When FeSn$_2$ (iron distannide) (Fddd, orthorhombic) is calculated with r2SCAN, the net spin moment is 0.8 μB per atom.